Calculated properties

Formula & Case & Method & Remark & Transition-state energy relative to the gas-phase reactant [eV] \\
\hline
the reaction Mo(CH2CHCH2)Cp(CO)2* → Mo(cyclo[CCHCHCHCH])(CH2CHCH2)(CO)2* + H* on Mo(321) precovered with 10.8 O per nm² & 1.67 nm² cell & RPBE//rev-vdW-DF2 & the barrier may be far too high, as the path may not begin at the reactant's lowest pose; any barrier to entering the layer is left out & 2.81 \\
CH3OH* → CH2OH* + H* step on an Ru(0001) slab with 1.9 chd per nm² already adsorbed & 1.59 nm² cell, chd: 1,3-cyclohexadiene & rev-vdW-DF2 & this method missed its lab check on clean surfaces' barriers; any barrier to entering the layer is left out & 0.15 \\